We ran r²SCAN+rVV10 on (NH4)2S2O8 [P21/c] and found that its electron density-of-states effective mass is 24 m0, its N$_{c}$ at room temperature is 3e+21 cm⁻³, its E$_{CB2}$ − E$_{CB1}$ is 0.00 eV, its hole eff. mass is 36 m0, its valence band DOS mass is 24 m0 and its effective density of states in the valence band at room temperature is 2.9e+21 cm⁻³. We ran DFT (r2SCAN) on BaPd$_{2}$O$_{3}$ [I4$_{1}$/amd] and found that its electron density-of-states effective mass is 3.7 m0, its N$_{c}$ at room temperature is 1.8e+20 cm⁻³, its E$_{CB2}$ − E$_{CB1}$ is 0.43 eV, its hole eff. mass is 2.5 m0, its valence band DOS mass is 4.1 m0 and its effective density of states in the valence band at room temperature is 2.1e+20 cm⁻³. When KAgTiBr6 [P-31c] is calculated with r²SCAN+rVV10, the electron density-of-states effective mass is 3.6 m0, the N$_{c}$ at room temperature is 1.7e+20 cm⁻³, the E$_{CB2}$ − E$_{CB1}$ is 0.00 eV, the hole eff. mass is 7.3 m0, the valence band DOS mass is 17 m0 and the effective density of states in the valence band at room temperature is 1.7e+21 cm⁻³. We ran r²SCAN+U on K$_{2}$NaCrO$_{4}$ [I-4] and found that its electron density-of-states effective mass is 7.1 m0, its N$_{c}$ at room temperature is 4.7e+20 cm⁻³, its gap to the next-higher conduction band in the same spin channel is 0.87 eV, its hole eff. mass is 16 m0, its valence band DOS mass is 12 m0 and its effective density of states in the valence band at room temperature is 1e+21 cm⁻³. When Rb$_{2}$MgZr$_{2}$Se$_{6}$ [C2/m] is calculated with r²SCAN+rVV10, the electron density-of-states effective mass is 2.6 m0, the N$_{c}$ at room temperature is 1.1e+20 cm⁻³, the E$_{CB2}$ − E$_{CB1}$ is 0.14 eV, the hole eff. mass is 0.65 m0, the valence band DOS mass is 1.7 m0 and the effective density of states in the valence band at room temperature is 5.5e+19 cm⁻³. When KNa2AgCl4 [Cmcm] is calculated with r²SCAN+rVV10, the electron density-of-states effective mass is 0.48 m0, the N$_{c}$ at room temperature is 8.3e+18 cm⁻³, the E$_{CB2}$ − E$_{CB1}$ is 0.53 eV, the hole eff. mass is 3.3 m0, the valence band DOS mass is 6.6 m0 and the effective density of states in the valence band at room temperature is 4.2e+20 cm⁻³. We ran r²SCAN+rVV10 on LaCuSe$_{2}$ [P2$_{1}$/c] and found that its electron density-of-states effective mass is 0.30 m0, its N$_{c}$ at room temperature is 4.2e+18 cm⁻³, its E$_{CB2}$ − E$_{CB1}$ is 1.22 eV, its hole eff. mass is 0.57 m0, its valence band DOS mass is 1.3 m0 and its effective density of states in the valence band at room temperature is 3.6e+19 cm⁻³. We ran r²SCAN+rVV10 on C$_{15}$H$_{13}$FN$_{2}$O$_{3}$ [P-1] and found that its electron density-of-states effective mass is 9.6 m0, its N$_{c}$ at room temperature is 7.5e+20 cm⁻³, its E$_{CB2}$ − E$_{CB1}$ is 0.05 eV, its hole eff. mass is 34 m0, its valence band DOS mass is 11 m0 and its effective density of states in the valence band at room temperature is 9.4e+20 cm⁻³. We ran r²SCAN+rVV10 on Sr$_{2}$CaAsCl$_{3}$ [P4/mmm] and found that its electron density-of-states effective mass is 1.3 m0, its N$_{c}$ at room temperature is 3.5e+19 cm⁻³, its E$_{CB2}$ − E$_{CB1}$ is 0.00 eV, its hole eff. mass is 0.48 m0, its valence band DOS mass is 0.85 m0 and its effective density of states in the valence band at room temperature is 2e+19 cm⁻³. When BaSrNCl [R-3m] is calculated with r²SCAN+rVV10, the electron density-of-states effective mass is 1.3 m0, the N$_{c}$ at room temperature is 3.8e+19 cm⁻³, the E$_{CB2}$ − E$_{CB1}$ is 0.43 eV, the hole eff. mass is 7.5 m0, the valence band DOS mass is 12 m0 and the effective density of states in the valence band at room temperature is 9.9e+20 cm⁻³. When C$_{10}$H$_{14}$MnN$_{8}$O$_{2}$ [P-1] is calculated with r²SCAN+rVV10, the electron density-of-states effective mass is 17 m0, the N$_{c}$ at room temperature is 1.7e+21 cm⁻³, the gap to the next-higher conduction band in the same spin channel is 0.02 eV, the valence band DOS mass is 21 m0, the effective density of states in the valence band at room temperature is 2.4e+21 cm⁻³ and the ΔE to next VB (same spin) is 0.10 eV. We ran r²SCAN+U on LiVO(AsO4) [Pnma] and found that its electron density-of-states effective mass is 3.2 m0, its N$_{c}$ at room temperature is 1.4e+20 cm⁻³, its gap to the next-higher conduction band in the same spin channel is 0.06 eV, its hole eff. mass is 14 m0, its valence band DOS mass is 20 m0 and its effective density of states in the valence band at room temperature is 2.2e+21 cm⁻³. When CuGaI$_{3}$Cl [P1] is calculated with r²SCAN+rVV10, the electron density-of-states effective mass is 1.1 m0, the N$_{c}$ at room temperature is 3e+19 cm⁻³, the E$_{CB2}$ − E$_{CB1}$ is 1.43 eV, the hole eff. mass is 2.9 m0, the valence band DOS mass is 4.9 m0 and the effective density of states in the valence band at room temperature is 2.7e+20 cm⁻³. We ran r²SCAN+rVV10 on NaCu$_{2}$SbCl$_{6}$ [R-3] and found that its electron density-of-states effective mass is 1.3 m0, its N$_{c}$ at room temperature is 3.9e+19 cm⁻³, its E$_{CB2}$ − E$_{CB1}$ is 0.50 eV, its hole eff. mass is 10 m0, its valence band DOS mass is 15 m0 and its effective density of states in the valence band at room temperature is 1.5e+21 cm⁻³. When Ca$_{7}$Ge$_{2}$NbN$_{9}$ [P2$_{1}$/m] is calculated with DFT (r2SCAN), the electron density-of-states effective mass is 1.1 m0, the N$_{c}$ at room temperature is 2.8e+19 cm⁻³, the E$_{CB2}$ − E$_{CB1}$ is 0.18 eV, the hole eff. mass is 1.7 m0, the valence band DOS mass is 3.6 m0 and the effective density of states in the valence band at room temperature is 1.7e+20 cm⁻³. We ran DFT (r2SCAN) on Rb2HgF8 [C2/m] and found that its electron density-of-states effective mass is 24 m0, its N$_{c}$ at room temperature is 2.9e+21 cm⁻³, its gap to the next-higher conduction band in the same spin channel is 0.29 eV, its valence band DOS mass is 27 m0, its effective density of states in the valence band at room temperature is 3.5e+21 cm⁻³ and its ΔE to next VB (same spin) is 0.26 eV. When Cs$_{3}$NaMg$_{2}$Pb$_{2}$ [Pm] is calculated with DFT (r2SCAN), the electron density-of-states effective mass is 0.20 m0, the N$_{c}$ at room temperature is 2.2e+18 cm⁻³, the E$_{CB2}$ − E$_{CB1}$ is 0.17 eV, the hole eff. mass is 1.7 m0, the valence band DOS mass is 3.5 m0 and the effective density of states in the valence band at room temperature is 1.6e+20 cm⁻³. We ran DFT (r2SCAN) on CaCu2O4 [Pbcm] and found that its electron density-of-states effective mass is 2.8 m0, its N$_{c}$ at room temperature is 1.2e+20 cm⁻³, its E$_{CB2}$ − E$_{CB1}$ is 0.19 eV, its hole eff. mass is 5.8 m0, its valence band DOS mass is 9.5 m0 and its effective density of states in the valence band at room temperature is 7.4e+20 cm⁻³. We ran r²SCAN+rVV10 on CsNiPS$_{4}$ [I4/mcm] and found that its electron density-of-states effective mass is 2.1 m0, its N$_{c}$ at room temperature is 7.6e+19 cm⁻³, its E$_{CB2}$ − E$_{CB1}$ is 0.30 eV, its hole eff. mass is 5.2 m0, its valence band DOS mass is 9.3 m0 and its effective density of states in the valence band at room temperature is 7.1e+20 cm⁻³. We ran r²SCAN+rVV10 on C$_{12}$H$_{24}$Si$_{3}$ [Fdd2] and found that its electron density-of-states effective mass is 5.0 m0, its N$_{c}$ at room temperature is 2.8e+20 cm⁻³, its E$_{CB2}$ − E$_{CB1}$ is 0.00 eV, its hole eff. mass is 10 m0, its valence band DOS mass is 9.5 m0 and its effective density of states in the valence band at room temperature is 7.3e+20 cm⁻³. When C$_{26}$H$_{16}$N$_{2}$S$_{2}$ [P-1] is calculated with r²SCAN+rVV10, the electron density-of-states effective mass is 4.0 m0, the N$_{c}$ at room temperature is 2e+20 cm⁻³, the E$_{CB2}$ − E$_{CB1}$ is 0.46 eV, the hole eff. mass is 1.5 m0, the valence band DOS mass is 8.1 m0 and the effective density of states in the valence band at room temperature is 5.8e+20 cm⁻³. We ran DFT (r2SCAN) on sodium aluminum molybdate [P-3m1] and found that its electron density-of-states effective mass is 12 m0, its N$_{c}$ at room temperature is 1.1e+21 cm⁻³, its E$_{CB2}$ − E$_{CB1}$ is 0.00 eV, its hole eff. mass is 2.9 m0, its valence band DOS mass is 4.7 m0 and its effective density of states in the valence band at room temperature is 2.5e+20 cm⁻³. We ran r²SCAN+rVV10 on brucite (magnesium hydroxide) and found that its electron density-of-states effective mass is 0.45 m0, its N$_{c}$ at room temperature is 7.7e+18 cm⁻³, its E$_{CB2}$ − E$_{CB1}$ is 3.86 eV, its hole eff. mass is 4.0 m0, its valence band DOS mass is 7.5 m0 and its effective density of states in the valence band at room temperature is 5.1e+20 cm⁻³. When pyrochlore Pb$_{2}$Eu$_{2}$O$_{7}$ is calculated with DFT (r2SCAN), the electron density-of-states effective mass is 3.4 m0, the N$_{c}$ at room temperature is 1.5e+20 cm⁻³, the gap to the next-higher conduction band in the same spin channel is 0.07 eV, the separation between the spin-up and spin-down conduction band minima is 1.00 eV, the hole eff. mass is 10 m0 and the valence band DOS mass is 9.4 m0. We ran r²SCAN+U on Li2CrV(PO4)2(OH)2 [P-1] and found that its electron density-of-states effective mass is 7.7 m0, its N$_{c}$ at room temperature is 5.3e+20 cm⁻³, its gap to the next-higher conduction band in the same spin channel is 0.99 eV, its separation between the spin-up and spin-down conduction band minima is 1.25 eV, its hole eff. mass is 9.4 m0 and its valence band DOS mass is 8.6 m0. When EuZnH$_{4}$ [Pnma] is calculated with DFT (r2SCAN), the electron density-of-states effective mass is 1.4 m0, the N$_{c}$ at room temperature is 4.1e+19 cm⁻³, the gap to the next-higher conduction band in the same spin channel is 0.00 eV, the separation between the spin-up and spin-down conduction band minima is 0.22 eV, the hole eff. mass is 13 m0 and the valence band DOS mass is 15 m0. When KLiFe$_{2}$Cl$_{8}$ [C2/m] is calculated with r²SCAN+U+rVV10, the electron density-of-states effective mass is 16 m0, the N$_{c}$ at room temperature is 1.7e+21 cm⁻³, the gap to the next-higher conduction band in the same spin channel is 0.00 eV, the hole eff. mass is 4.7 m0, the valence band DOS mass is 5.6 m0 and the effective density of states in the valence band at room temperature is 3.3e+20 cm⁻³. We ran DFT (r2SCAN) on Cs$_{4}$PbU$_{3}$O$_{12}$ [Im-3m] and found that its electron density-of-states effective mass is 29 m0, its N$_{c}$ at room temperature is 4e+21 cm⁻³, its E$_{CB2}$ − E$_{CB1}$ is 0.00 eV, its hole eff. mass is 4.7 m0, its valence band DOS mass is 13 m0 and its effective density of states in the valence band at room temperature is 1.1e+21 cm⁻³. When TlBi3O4I2 [Amm2] is calculated with DFT (r2SCAN), the electron density-of-states effective mass is 0.42 m0, the N$_{c}$ at room temperature is 6.9e+18 cm⁻³, the E$_{CB2}$ − E$_{CB1}$ is 0.34 eV, the hole eff. mass is 2.1 m0, the valence band DOS mass is 5.9 m0 and the effective density of states in the valence band at room temperature is 3.6e+20 cm⁻³. We ran r²SCAN+rVV10 on CeYTe$_{3}$ [Cmcm] and found that its electron density-of-states effective mass is 0.65 m0, its N$_{c}$ at room temperature is 1.3e+19 cm⁻³, its gap to the next-higher conduction band in the same spin channel is 0.36 eV, its hole eff. mass is 0.53 m0, its valence band DOS mass is 0.55 m0 and its effective density of states in the valence band at room temperature is 1e+19 cm⁻³. When SrZrO$_{2}$S [P4mm] is calculated with DFT (r2SCAN), the electron density-of-states effective mass is 2.2 m0, the N$_{c}$ at room temperature is 8e+19 cm⁻³, the E$_{CB2}$ − E$_{CB1}$ is 0.83 eV, the hole eff. mass is 1.3 m0, the valence band DOS mass is 3.1 m0 and the effective density of states in the valence band at room temperature is 1.4e+20 cm⁻³. When Rb$_{3}$Sr$_{3}$IO$_{8}$ [R-3m] is calculated with DFT (r2SCAN), the electron density-of-states effective mass is 0.52 m0, the N$_{c}$ at room temperature is 9.5e+18 cm⁻³, the E$_{CB2}$ − E$_{CB1}$ is 3.04 eV, the hole eff. mass is 2.1 m0, the valence band DOS mass is 3.5 m0 and the effective density of states in the valence band at room temperature is 1.6e+20 cm⁻³.